Relaxed structures from a DFT study of Be on C's site next to a vacancy of C in C (Fd-3m)

They can include metastable forms and reference structures, such as a clean host or a free molecule. Learned potentials proposed many of the starting structures, and made any amorphous part.

A periodic cell (BeC254), relaxed in HSE06:
255
Lattice="-7.0907 7.0907 7.0907 7.0907 -7.0907 7.0907 7.0907 7.0907 -7.0907" pbc="T T T"
C 6.206 6.206 -6.204
C 7.089 5.319 -5.317
C 6.202 4.433 -4.433
C 7.088 3.547 -3.546
C 10.622 3.551 -3.541
C 5.316 5.319 -3.547
C 6.204 2.659 -2.66
C 9.744 2.673 -2.662
C 4.43 4.431 -2.661
C 7.971 4.438 -2.66
C 6.201 6.207 -2.659
C 4.431 7.977 -2.659
C 2.661 9.747 -2.659
C 3.545 1.771 -1.773
C 7.092 1.773 -1.774
C 10.62 1.845 -1.756
C 1.772 3.544 -1.771
C 5.317 3.544 -1.775
C 8.852 3.556 -1.771
C 3.544 5.317 -1.774
C 7.087 5.321 -1.773
C 5.316 7.091 -1.773
C 3.545 8.862 -1.773
C 1.775 10.633 -1.773
C 2.661 0.885 -0.884
C 6.206 0.885 -0.887
C 0.897 2.661 -0.876
C 4.432 2.657 -0.888
C 7.976 2.661 -0.888
C 2.659 4.431 -0.887
C 6.203 4.429 -0.89
C 4.43 6.203 -0.888
C 2.657 7.976 -0.888
C 6.202 7.977 -0.885
C 4.431 9.748 -0.885
C 0.01 -0.001 0.011
C 3.547 -0.001 0.001
C 1.778 1.772 0.006
C 5.319 1.771 0
C 8.868 1.778 -0.005
C 0.001 3.547 0.003
C 3.546 3.542 -0.002
C 7.09 3.545 -0.001
C 1.771 5.317 -0.002
C 5.317 5.312 -0.006
C 3.543 7.089 -0.001
C 7.088 7.089 0
C 1.766 8.863 -0.006
C 5.314 8.86 0.005
C 3.543 10.634 0
C 2.66 -0.886 0.888
C 0.892 0.888 0.893
C 4.433 0.885 0.887
C 7.981 0.886 0.882
C 11.525 0.89 0.882
C -0.885 2.661 0.888
C 2.662 2.658 0.889
C 6.205 2.657 0.886
C 9.751 2.661 0.887
C 0.887 4.433 0.889
C 4.432 4.426 0.88
C 7.978 4.43 0.885
C -0.888 6.208 0.889
C 2.657 6.203 0.883
C 6.206 6.194 0.876
C 0.88 7.978 0.881
C 4.428 7.974 0.887
C 2.648 9.752 0.876
C 0.884 11.524 0.885
C 3.543 -1.772 1.775
C 1.775 0.001 1.777
C 5.319 -0.002 1.773
C 8.865 -0.001 1.769
C 12.408 0.002 1.771
C 0.001 1.774 1.775
C 3.548 1.772 1.775
C 7.093 1.772 1.771
C 10.637 1.773 1.771
C -1.772 3.547 1.775
C 1.773 3.545 1.774
C 5.319 3.543 1.771
C 8.864 3.545 1.774
C -0.001 5.319 1.774
C 3.543 5.307 1.762
C 7.092 5.315 1.771
C -1.774 7.094 1.775
C 1.761 7.089 1.762
C 5.314 7.077 1.767
C -0.003 8.865 1.771
C 3.531 8.86 1.767
C 1.769 10.638 1.771
C 4.435 6.199 2.645
C 6.22 7.905 2.643
C 2.653 7.981 2.645
C 4.359 9.766 2.643
C 2.648 -2.648 2.658
C 0.883 -0.882 2.66
C 4.431 -0.888 2.661
C 7.975 -0.89 2.658
C 11.521 -0.886 2.657
C -0.887 0.888 2.659
C 2.661 0.887 2.662
C 6.205 0.885 2.658
C 9.75 0.885 2.657
C -2.658 2.659 2.659
C 0.887 2.66 2.661
C 4.433 2.659 2.66
C 7.978 2.658 2.658
C -0.886 4.433 2.661
C 2.66 4.432 2.657
C 6.206 4.43 2.658
C -2.659 6.207 2.662
C 0.886 6.206 2.657
C -0.887 7.979 2.66
C 0.884 9.752 2.658
C 10.633 -3.546 3.544
C 1.766 -1.766 3.547
C 5.314 -1.777 3.549
C 8.859 -1.777 3.545
C -0.002 0.003 3.546
C 3.545 0 3.547
C 7.09 -0.002 3.544
C 10.634 -0.001 3.544
C -1.773 1.773 3.546
C 1.773 1.774 3.547
C 5.318 1.773 3.545
C 8.864 1.771 3.544
C -3.543 3.544 3.546
C 0.002 3.548 3.547
C 3.547 3.547 3.545
C 7.092 3.543 3.544
C -1.772 5.319 3.547
C 1.777 5.323 3.541
C 5.321 5.318 3.542
C -3.546 7.091 3.547
C 0.001 7.093 3.545
C 3.529 7.075 3.473
C 7.096 7.077 3.549
C -1.774 8.864 3.545
C 1.772 8.867 3.542
Be 4.874 8.42 3.989
C 9.748 -4.433 4.432
C 4.428 -2.659 4.435
C 7.972 -2.664 4.437
C 2.657 -0.884 4.433
C 6.202 -0.888 4.432
C 9.747 -0.888 4.431
C 0.885 0.888 4.433
C 4.431 0.887 4.433
C 7.976 0.885 4.43
C -0.886 2.66 4.434
C 2.659 2.662 4.433
C 6.204 2.659 4.43
C -2.658 4.431 4.433
C 0.89 4.436 4.433
C 4.435 4.436 4.429
C 7.983 4.426 4.431
C -4.43 6.203 4.433
C -0.885 6.205 4.433
C 2.684 6.23 4.418
C 6.218 6.199 4.428
C -2.659 7.977 4.433
C 0.89 7.981 4.429
C 6.22 -4.416 4.504
C 7.096 -5.321 5.332
C 5.314 -3.54 5.332
C 3.543 -1.771 5.32
C 7.088 -1.772 5.32
C 1.771 0.002 5.319
C 5.316 0 5.318
C 8.862 -0.001 5.317
C -0.001 1.774 5.321
C 3.544 1.775 5.319
C 7.088 1.772 5.316
C -1.772 3.545 5.321
C 1.774 3.55 5.32
C 5.318 3.547 5.317
C -3.544 5.317 5.319
C 0.004 5.32 5.32
C 3.556 5.333 5.307
C 7.101 5.307 5.32
C -5.317 7.089 5.32
C -1.771 7.09 5.319
C 1.787 7.102 5.307
C 5.39 7.075 5.334
C 6.218 -6.201 6.21
C 4.435 -4.417 6.21
C 2.657 -2.656 6.206
C 6.206 -2.648 6.215
C 0.885 -0.885 6.204
C 4.43 -0.884 6.206
C 7.976 -0.885 6.204
C 2.656 0.888 6.207
C 6.201 0.887 6.203
C 0.884 2.66 6.209
C 4.43 2.662 6.204
C 7.974 2.658 6.201
C -4.431 4.431 6.204
C -0.886 4.43 6.209
C 2.663 4.441 6.2
C 6.206 4.432 6.203
C -6.202 6.203 6.206
C -2.658 6.202 6.207
C 0.895 6.209 6.2
C 4.445 6.23 6.179
C 2.684 7.991 6.179
C 5.321 -5.314 7.091
C 3.543 -3.535 7.102
C 1.771 -1.77 7.092
C 5.316 -1.766 7.097
C 3.544 0.002 7.092
C 7.087 0.001 7.088
C 1.768 1.774 7.095
C 5.316 1.774 7.09
C -0.005 3.541 7.1
C 3.544 3.55 7.089
C 7.089 3.545 7.09
C -5.316 5.317 7.092
C -1.772 5.314 7.095
C 1.775 5.321 7.088
C 5.322 5.323 7.086
C 0.004 7.09 7.089
C 3.556 7.102 7.077
C 4.432 -2.653 7.983
C 2.659 -0.885 7.978
C 0.881 0.882 7.982
C 4.43 0.888 7.978
C -0.898 2.648 7.992
C 2.654 2.66 7.979
C 6.202 2.66 7.976
C -2.664 4.427 7.982
C 0.883 4.429 7.98
C 4.431 4.436 7.973
C -0.886 6.2 7.979
C 2.663 6.209 7.968
C 3.546 -1.77 8.867
C 1.772 -0.002 8.865
C -0.026 1.759 8.889
C 3.543 1.774 8.864
C -1.787 3.52 8.889
C 1.763 3.541 8.868
C 5.316 3.548 8.861
C -0.005 5.309 8.868
C 3.544 5.32 8.859
C 0.897 -0.897 9.748
C 4.43 2.66 9.749
C 2.654 4.43 9.749
C 2.662 -2.661 9.751
C 2.657 0.886 9.752
C 0.871 2.648 9.761
C -0.898 4.418 9.761
C 1.778 -1.779 10.637
C 1.768 1.77 10.64
C -0.026 3.52 10.65
C 0.886 0.883 11.526

A periodic cell (BeC254, charge -1, net moment 1 μB), relaxed in r2SCAN:
255
Lattice="-7.1201 7.1201 7.1201 7.1201 -7.1201 7.1201 7.1201 7.1201 -7.1201" pbc="T T T"
C 6.233 6.231 -6.228
C 7.118 5.342 -5.339
C 6.228 4.451 -4.45
C 7.117 3.562 -3.561
C 5.338 5.341 -3.561
C 2.669 2.669 -2.669
C 6.229 2.67 -2.671
C 9.786 2.685 -2.679
C 4.448 4.45 -2.671
C 8.003 4.457 -2.672
C 6.227 6.233 -2.67
C 4.45 8.01 -2.67
C 2.673 9.787 -2.671
C 3.561 1.779 -1.78
C 7.121 1.78 -1.782
C 10.661 1.848 -1.781
C 1.781 3.558 -1.777
C 5.339 3.559 -1.782
C 8.89 3.57 -1.781
C 3.559 5.34 -1.781
C 7.116 5.343 -1.781
C 5.339 7.121 -1.779
C 3.561 8.899 -1.78
C 1.783 10.676 -1.782
C 2.673 0.889 -0.887
C 6.232 0.889 -0.89
C 0.904 2.667 -0.876
C 4.451 2.669 -0.891
C 8.01 2.672 -0.893
C 2.671 4.45 -0.89
C 6.228 4.448 -0.894
C 4.448 6.23 -0.891
C 2.667 8.01 -0.892
C 4.449 9.789 -0.887
C 0.014 0 0.014
C 3.562 0 0.001
C 1.789 1.781 0.009
C 5.342 1.779 0
C 8.906 1.784 -0.007
C 0.003 3.562 0.003
C 3.562 3.559 0
C 7.12 3.559 -0.001
C 1.779 5.34 -0.001
C 5.34 5.335 -0.006
C 3.559 7.122 0.001
C 7.118 7.119 0.001
C 1.768 8.903 -0.011
C 5.336 8.898 0.007
C 3.556 10.68 -0.002
C 2.672 -0.888 0.891
C 0.899 0.891 0.899
C 4.452 0.889 0.891
C 8.015 0.889 0.884
C 11.574 0.893 0.883
C -0.889 2.67 0.889
C 2.676 2.67 0.895
C 6.231 2.67 0.889
C 9.793 2.671 0.887
C 4.452 4.448 0.886
C 8.011 4.448 0.889
C 0.891 4.451 0.892
C -0.892 6.234 0.892
C 2.669 6.231 0.888
C 6.229 6.221 0.88
C 0.883 8.012 0.883
C 4.444 8.013 0.895
C 2.651 9.789 0.873
C 0.886 11.572 0.889
C 3.556 -1.778 1.78
C 1.783 0.003 1.785
C 5.341 -0.002 1.781
C 8.902 -0.002 1.775
C 12.46 0.002 1.778
C 0.002 1.782 1.782
C 3.564 1.781 1.783
C 7.123 1.779 1.777
C 10.682 1.78 1.777
C -1.778 3.561 1.78
C 1.782 3.561 1.782
C 5.342 3.56 1.78
C 8.902 3.558 1.779
C 0 5.342 1.781
C 3.56 5.335 1.774
C 7.123 5.337 1.779
C -1.781 7.123 1.782
C 1.769 7.122 1.77
C 5.343 7.108 1.778
C -0.003 8.902 1.778
C 3.533 8.918 1.764
C 1.772 10.685 1.775
C 2.651 -2.652 2.671
C 0.885 -0.883 2.673
C 4.449 -0.892 2.671
C 8.008 -0.895 2.669
C 11.569 -0.889 2.668
C -0.891 0.893 2.67
C 2.673 0.891 2.674
C 6.231 0.888 2.668
C 9.791 0.889 2.667
C -2.668 2.669 2.669
C 0.891 2.672 2.672
C 4.452 2.671 2.671
C 8.011 2.669 2.668
C -0.889 4.451 2.671
C 2.673 4.453 2.669
C 6.231 4.452 2.67
C -2.669 6.231 2.672
C 0.89 6.233 2.668
C 4.456 6.239 2.664
C 6.249 7.939 2.671
C -0.891 8.012 2.67
C 2.666 8.019 2.655
C 0.887 9.793 2.667
C 4.369 9.801 2.659
C 3.538 7.12 3.492
C 3.533 10.696 3.542
C 10.678 -3.56 3.56
C 1.769 -1.769 3.558
C 5.336 -1.787 3.563
C 8.896 -1.784 3.561
C -0.004 0.005 3.56
C 3.561 0 3.562
C 7.119 -0.003 3.558
C 10.679 -0.001 3.558
C -1.78 1.781 3.56
C 1.781 1.782 3.562
C 5.341 1.78 3.559
C 8.901 1.778 3.558
C -3.556 3.557 3.56
C 0.002 3.563 3.561
C 3.562 3.564 3.561
C 7.122 3.559 3.559
C -1.779 5.34 3.561
C 1.785 5.347 3.556
C 5.344 5.346 3.561
C -3.56 7.12 3.561
C 0.001 7.122 3.56
C 7.13 7.102 3.559
C -1.781 8.901 3.56
C 1.777 8.905 3.555
Be 5.022 8.656 3.809
C 4.444 -2.675 4.448
C 6.228 -0.893 4.449
C 9.788 -0.892 4.448
C 8.009 0.888 4.447
C 6.229 2.67 4.448
C 8.019 4.442 4.45
C 4.454 4.457 4.447
C 2.698 6.262 4.436
C 0.894 8.015 4.446
C 6.249 -4.452 4.522
C 8.006 -2.676 4.453
C 2.667 -0.887 4.451
C 0.889 0.893 4.452
C 4.45 0.89 4.45
C -0.889 2.672 4.452
C 2.671 2.674 4.452
C -2.668 4.449 4.451
C 0.895 4.456 4.451
C -4.447 6.228 4.451
C -0.888 6.231 4.451
C 6.247 6.224 4.455
C -2.669 8.01 4.451
C 3.56 -1.78 5.339
C 7.118 -1.781 5.342
C 1.779 0.002 5.341
C 5.338 0 5.339
C 8.899 -0.001 5.338
C -0.001 1.782 5.343
C 3.559 1.782 5.341
C 7.116 1.78 5.335
C -1.779 3.56 5.343
C 1.782 3.565 5.342
C 5.34 3.562 5.338
C -3.558 5.34 5.34
C 0.004 5.342 5.342
C 7.134 5.327 5.341
C 3.573 5.357 5.331
C -5.337 7.119 5.342
C -1.779 7.12 5.341
C 1.793 7.131 5.329
C 7.131 -5.338 5.359
C 5.344 -3.557 5.352
C 5.431 7.075 5.387
C 6.247 -6.234 6.237
C 4.457 -4.444 6.222
C 2.669 -2.668 6.229
C 6.229 -2.66 6.239
C 0.889 -0.888 6.23
C 4.448 -0.889 6.231
C 8.009 -0.889 6.229
C -0.892 0.891 6.233
C 2.668 0.892 6.232
C 6.227 0.89 6.227
C 0.888 2.672 6.236
C 4.449 2.673 6.229
C 8.005 2.668 6.223
C -4.449 4.449 6.229
C -0.89 4.449 6.235
C 6.233 4.448 6.23
C 2.675 4.46 6.225
C -6.224 6.227 6.233
C -2.668 6.229 6.231
C 0.899 6.235 6.225
C 4.471 6.248 6.213
C 2.699 8.024 6.197
C 5.344 -5.341 7.115
C 3.56 -3.554 7.125
C 1.78 -1.779 7.12
C 5.34 -1.774 7.126
C 3.559 0.001 7.12
C 7.116 0.001 7.117
C 1.776 1.78 7.124
C 5.338 1.781 7.119
C -0.006 3.554 7.132
C 3.559 3.564 7.119
C 7.118 3.559 7.118
C -5.338 5.34 7.121
C -1.782 5.338 7.123
C 1.782 5.343 7.118
C 5.344 5.339 7.122
C 0.004 7.119 7.119
C 3.573 7.13 7.104
C 4.452 -2.666 8.013
C 2.671 -0.889 8.011
C 0.886 0.888 8.016
C 4.448 0.892 8.01
C -0.904 2.66 8.031
C 2.665 2.671 8.012
C 6.228 2.671 8.009
C -2.673 4.447 8.013
C 0.886 4.447 8.014
C 4.45 4.451 8.009
C -0.89 6.225 8.012
C 2.675 6.235 8
C 3.562 -1.779 8.902
C 1.781 -0.003 8.902
C -0.024 1.761 8.928
C 3.558 1.781 8.901
C -1.808 3.538 8.922
C 1.77 3.555 8.906
C 5.338 3.56 8.9
C -0.007 5.329 8.906
C 3.559 5.341 8.896
C 2.675 -2.674 9.791
C 0.904 -0.903 9.793
C 2.669 0.89 9.792
C 0.875 2.659 9.802
C 4.448 2.67 9.79
C -0.904 4.43 9.801
C 2.665 4.449 9.789
C 1.789 -1.789 10.68
C 1.776 1.776 10.684
C -0.024 3.532 10.7
C 0.892 0.886 11.575

A periodic cell (BeC254, charge -1, net moment 1 μB), relaxed in HSE06:
255
Lattice="-7.0907 7.0907 7.0907 7.0907 -7.0907 7.0907 7.0907 7.0907 -7.0907" pbc="T T T"
C 7.088 5.32 -5.319
C 6.202 4.433 -4.433
C 7.088 3.547 -3.546
C 10.616 3.558 -3.546
C 5.315 5.319 -3.547
C 9.741 2.677 -2.655
C 4.429 4.431 -2.661
C 7.968 4.441 -2.659
C 6.2 6.207 -2.659
C 4.431 7.977 -2.659
C 2.661 9.747 -2.658
C 7.092 1.773 -1.774
C 1.771 3.544 -1.771
C 5.317 3.542 -1.777
C 8.849 3.56 -1.772
C 3.544 5.317 -1.774
C 7.085 5.321 -1.775
C 1.772 7.09 -1.773
C 5.316 7.092 -1.772
C 3.546 8.862 -1.771
C 1.775 10.632 -1.773
C 10.587 1.863 -1.725
C 2.659 0.885 -0.886
C 6.206 0.885 -0.887
C 9.764 0.905 -0.901
C 0.895 2.658 -0.877
C 4.431 2.656 -0.889
C 7.974 2.662 -0.886
C 2.658 4.431 -0.887
C 6.201 4.427 -0.893
C 0.885 6.205 -0.886
C 4.43 6.202 -0.888
C 2.658 7.976 -0.887
C 6.203 7.977 -0.883
C 4.432 9.748 -0.882
C 0.004 0.001 0.004
C 3.545 -0.001 0
C 7.093 -0.001 0
C 1.777 1.773 0.006
C 5.318 1.771 -0.001
C 8.861 1.776 0.003
C 0.001 3.548 0.003
C 3.545 3.542 -0.002
C 7.089 3.543 -0.002
C 1.772 5.318 0
C 5.319 5.307 -0.011
C 3.546 7.091 0.001
C 7.09 7.087 -0.002
C 1.767 8.864 -0.005
C 5.315 8.86 0.008
C 3.543 10.635 0.002
C 2.659 -0.885 0.887
C 13.295 -0.883 0.884
C 0.889 0.888 0.889
C 4.432 0.885 0.887
C 7.977 0.887 0.886
C 11.524 0.89 0.88
C -0.887 2.661 0.885
C 2.662 2.658 0.889
C 6.204 2.657 0.886
C 9.75 2.662 0.889
C 0.887 4.433 0.889
C 4.433 4.425 0.88
C 7.978 4.428 0.885
C -0.887 6.21 0.892
C 2.659 6.204 0.885
C 6.203 6.185 0.869
C 0.883 7.979 0.884
C 4.434 7.971 0.892
C 2.65 9.749 0.877
C 0.884 11.524 0.886
C 3.541 -1.772 1.775
C 1.772 0.002 1.775
C 5.318 -0.002 1.774
C 8.864 -0.001 1.77
C 12.407 0.002 1.77
C 0 1.775 1.773
C 3.547 1.772 1.775
C 7.09 1.771 1.773
C 10.637 1.773 1.771
C -1.772 3.547 1.775
C 1.773 3.546 1.774
C 5.319 3.542 1.771
C 8.865 3.543 1.774
C 0.001 5.32 1.775
C 3.546 5.308 1.764
C 7.095 5.31 1.768
C -1.773 7.095 1.776
C 1.768 7.091 1.769
C 5.335 7.063 1.756
C -0.001 8.866 1.773
C 3.533 8.867 1.771
C 1.769 10.639 1.772
C 4.442 6.2 2.645
C 6.217 7.895 2.647
C 2.644 -2.645 2.663
C 0.881 -0.88 2.66
C 4.43 -0.887 2.661
C 7.975 -0.89 2.659
C 11.52 -0.886 2.656
C -0.888 0.889 2.659
C 2.659 0.887 2.661
C 6.204 0.885 2.659
C 9.75 0.885 2.657
C -2.657 2.658 2.66
C 0.886 2.661 2.66
C 4.432 2.658 2.659
C 7.977 2.657 2.659
C -0.885 4.433 2.661
C 2.662 4.432 2.657
C 6.207 4.428 2.656
C -2.659 6.207 2.663
C 0.889 6.208 2.659
C 7.995 6.185 2.66
C -0.886 7.979 2.66
C 2.667 7.985 2.654
C 0.887 9.751 2.659
C 4.36 9.77 2.662
C 1.763 -1.763 3.545
C 5.313 -1.776 3.55
C 8.858 -1.776 3.546
C -0.004 0.004 3.545
C 3.544 0.001 3.547
C 7.09 -0.002 3.545
C 10.635 -0.001 3.544
C -1.772 1.774 3.546
C 1.772 1.775 3.547
C 5.318 1.772 3.546
C 8.864 1.771 3.545
C -3.541 3.542 3.546
C 0.002 3.548 3.547
C 3.547 3.547 3.546
C 7.092 3.542 3.544
C -1.771 5.319 3.548
C 1.78 5.325 3.542
C 5.323 5.316 3.54
C -3.546 7.092 3.547
C 0.003 7.093 3.547
C 3.548 7.073 3.481
C 7.108 7.063 3.528
C -1.773 8.864 3.545
C 1.777 8.868 3.547
Be 5.074 8.544 3.787
C 4.426 -2.657 4.437
C 7.97 -2.663 4.434
C 2.656 -0.883 4.433
C 6.202 -0.887 4.433
C 9.747 -0.888 4.431
C 0.884 0.889 4.433
C 4.431 0.887 4.433
C 7.976 0.885 4.431
C -0.885 2.661 4.434
C 2.659 2.661 4.433
C 6.204 2.658 4.431
C -2.657 4.431 4.434
C 0.892 4.437 4.433
C 4.435 4.435 4.428
C 7.984 4.425 4.43
C -4.43 6.202 4.433
C -0.884 6.205 4.434
C 2.69 6.232 4.42
C 6.219 6.199 4.422
C -2.66 7.977 4.432
C 0.892 7.981 4.429
C -0.887 9.749 4.429
C 6.201 -4.411 4.503
C 7.092 -5.315 5.329
C 5.317 -3.533 5.337
C 3.543 -1.769 5.32
C 7.088 -1.772 5.322
C 1.771 0.002 5.319
C 5.317 0.001 5.319
C -0.001 1.774 5.321
C 3.544 1.774 5.319
C 7.088 1.772 5.316
C -1.772 3.545 5.322
C 1.773 3.549 5.32
C 5.318 3.547 5.317
C -3.544 5.317 5.319
C 0.004 5.32 5.321
C 3.555 5.331 5.308
C 7.1 5.308 5.317
C -1.772 7.09 5.319
C 1.788 7.103 5.31
C 5.383 7.071 5.316
C -3.547 8.862 5.317
C 6.209 -6.197 6.196
C 4.427 -4.414 6.212
C 2.656 -2.653 6.208
C 6.201 -2.645 6.218
C 0.884 -0.885 6.203
C 4.43 -0.883 6.207
C 2.657 0.889 6.206
C 6.202 0.887 6.204
C 0.884 2.66 6.21
C 4.43 2.661 6.204
C 7.974 2.658 6.201
C -4.431 4.431 6.205
C -0.885 4.43 6.21
C 2.663 4.44 6.2
C 6.206 4.432 6.202
C -6.204 6.203 6.204
C -2.658 6.203 6.207
C 0.895 6.209 6.2
C 4.443 6.231 6.173
C 5.316 -5.313 7.086
C 3.544 -3.531 7.105
C 1.771 -1.77 7.092
C 5.318 -1.763 7.1
C 3.545 0.002 7.092
C 7.089 0.002 7.091
C 1.77 1.771 7.093
C 5.316 1.775 7.091
C -0.007 3.539 7.103
C 3.543 3.549 7.09
C 7.089 3.546 7.09
C -5.318 5.318 7.091
C -1.774 5.315 7.095
C 1.774 5.32 7.089
C 5.321 5.324 7.083
C 3.553 7.103 7.075
C 4.432 -2.65 7.986
C 2.66 -0.885 7.979
C 0.883 0.884 7.98
C 4.43 0.889 7.979
C -0.897 2.645 7.998
C 2.653 2.66 7.979
C 6.203 2.661 7.977
C -2.662 4.427 7.984
C 0.882 4.429 7.981
C 4.43 4.437 7.972
C -0.886 6.2 7.979
C 2.663 6.209 7.968
C 3.547 -1.77 8.869
C 1.774 -0.004 8.864
C -0.021 1.745 8.885
C 3.542 1.774 8.864
C -1.792 3.523 8.891
C 1.761 3.539 8.87
C 5.316 3.548 8.861
C -0.006 5.309 8.869
C 3.543 5.32 8.859
C 4.429 2.661 9.748
C 2.653 4.43 9.749
C 2.665 -2.664 9.752
C 2.656 0.886 9.751
C 0.865 2.645 9.76
C -0.898 4.418 9.761
C 1.784 -1.784 10.635
C 1.765 1.769 10.639
C 3.541 3.545 10.635
C -0.028 3.523 10.655
C 0.881 0.88 11.52
C 2.655 2.657 11.522
C 1.771 0 12.408
